Simulation summary

Al1 Ge1 O6 Ta1 (P42nm, #102) / SevenNet-0 (machine-learned potential) / bulk modulus B: 210 GPa
Cr10 Re1 W1 (P-1, #2), under biaxial strain of +3% in the (001) plane, other dimensions fixed / HSEsol / DOS within ~0.4 eV of EF: 0.503 states/eV per atom / energy difference ΔE with respect to the unstrained lattice: 46.10 meV atom⁻¹ / mean in-plane stress σ∥ (positive = tensile): 19.73 GPa
Na3NiO2 (P42/mnm), spins ferromagnetic / GGA-PBEsol / a: 5.492 Å / c lattice constant: 6.080 Å / crystallographic density Dx: 2.891 g cm⁻³ / mean nearest-neighbour distance: 2.052 Å
In1 Mn2 Ti1 (P4/mmm, #123) / MACE-MPA-0 (machine-learned potential) / enthalpy of formation: -0.02 eV/atom
Al2 O5 Zr1 (Cmcm, #63) / GGA-PBEsol (remark: without LO-TO splitting) / maximum zone-center phonon frequency (no LO-TO splitting): 837 1/cm
Pd3Cu2In2 (R-3m), -0.5% biaxial strain in the (0001) plane / HSEsol / DOS within ~0.2 eV of EF: 0.276 states/eV per atom / energy difference ΔE with respect to the unstrained lattice: 0.725 meV atom⁻¹ / mean in-plane stress σ∥ (positive = tensile): -1.520 GPa
Ti2AlN (P63/mmc), -1.5% biaxial strain in the (11-20) plane / r²SCAN / V/N: 12.8 Å³ per atom
Hf1 Se6 Ta1 Zr1 (R3, #146) / rev-vdW-DF2 / optical reflectance for 589 nm light: 36.85 % / refractive index at 589 nm: 2.096 / extinction coefficient at 589 nm: 1.921 / refractive index at 193 nm: 1.804 / extinction coefficient at 193 nm: 2.104
La4 Ni3 O10 Pd1 (P-1, #2) / GGA-PBEsol (remark: doubtful) / V/N: 12.5 Å³ per atom
Ag3 Cu2 Ir2 (C2/m, #12) / MACE-MPA-0 (machine-learned potential) / wavenumber of the lowest-lying optical phonon at the Brillouin zone centre (negative if imaginary): 67.78 1/cm
Co1 Fe6 Ni3 Pt2 (P4mm, #99) / PET-OMat-S (machine-learned potential) / V/N: 12.1 Å³ per atom
Au3 In2 Ni2 Pd2 (P1, #1), Cm configuration / GGA-PBEsol / computed bandgap energy: 0.00 eV
Mo8 Nb2 Ta1 (C2/m, #12) / SevenNet-l3i5 (machine-learned potential) (remark: without LO-TO splitting) / maximum zone-center phonon frequency (no LO-TO splitting): 223 1/cm
Lu2 Si1 Zn3 (Fmmm, #69) / optB88-vdW (remark: doubtful: it includes the strain energy of another functional's geometry) / enthalpy of formation: -0.44 eV/atom
MnCo2In3 (P4/mmm) / HSEsol / magnetic moment per atom: 1.18 μB/atom
BaCo2Si (P63/mmc), -1.2% biaxial strain in the (0001) plane / GGA-PBEsol / DOS within ~0.2 eV of EF: 1.245 states/eV per atom / near-EF spin polarization: -52.84 % / largest single-site spin moment (m_max): 0.699 Bohr magnetons / magneto-crystalline anisotropy energy per atom (positive values indicate an easy axis): -0.022 meV atom⁻¹ / MAE per unit volume (positive for easy-axis anisotropy): -0.189 MJ/m³ / orbital moment m_orb of the most strongly magnetic element: 0.027 Bohr magnetons
Au3 Co3 Sn2 (P-4m2, #115) / HISS / computed bandgap energy: 0.00 eV
Cl5 H6 Se1 Sn2 Ta1 (Cmc21, #36) / rVV10 / V/N: 21.2 Å³ per atom
GeIn2Te4 (R-3m), on the lattice of GeBi2Te4 / r2SCAN+rVV10 / DOS within ~0.2 eV of EF: 0.187 states/eV per atom
La3Ru2Ge3 (C2/m) / PBEsol+DMFT / largest long-lived d-shell local moment in the paramagnetic state: 0.054 Bohr magnetons / max. instantaneous d moment: 1.474 Bohr magnetons / mass enhancement m*/m: 1.056
Mo2 Pt1 S6 (P-3m1, #164), cell parameters taken from Zr2PtS6 / r2SCAN+rVV10 / DOS within ~0.2 eV of EF: 0.538 states/eV per atom
Ge1 S1 Se1 (I212121, #24) / HSE06@PBE / computed direct band gap: 2.939 eV
Hg1 Mg1 Se3 Te1 Zn2 (P1, #1) / HSE06 / computed bandgap energy: 1.73 eV
Ag2 Li2 S4 Ti1 (I-42m, #121) / PET-OMat-S (machine-learned potential) / enthalpy of formation: -0.90 eV/atom
Pb5 S2 Se1 Te2 (I4mm, #107) / PET-MAD-S 1.6 (machine-learned potential) / enthalpy of formation: -0.57 eV/atom
Bi1 Na1 O6 Pb2 (C2/m, #12) / MACE-MPA-0 (machine-learned potential) / bulk modulus B: 53 GPa
Na2 Pb1 Se4 Si1 (I-42m, #121) / r²SCAN / enthalpy of formation: -0.89 eV/atom
Au2 Cd1 Ge1 Te4 (Pmm2, #25) / vdW-DF2 / DOS within ~0.4 eV of EF: 0.366 states/eV per atom
Cd1 O2 Sr2 Te2 Zn1 (P3m1, #156) / LAK / V/N: 25.8 Å³ per atom
β-HgS (F-43m), +3.6% uniaxial strain along [110] / r²SCAN / crystallographic density Dx: 7.330 g cm⁻³ / mean nearest-neighbour distance: 2.579 Å / distance from sulfur to the closest atom in its first coordination shell: 2.579 Å / longest S bond length in the first coordination shell: 2.580 Å / mean lateral strain ε_lat: -1.399 %; vs observed: unstrained HgS (β, F-43m): density = 7730 kg/m³ (298 K)
Au1 Ir1 Ni6 (P4/mmm, #123) / PET-OMat-S (machine-learned potential) / V/N: 12.2 Å³ per atom
Cs1 Ge1 Sb1 (P63mc, #186) / TPSS / CBM effective mass: 0.63 m_0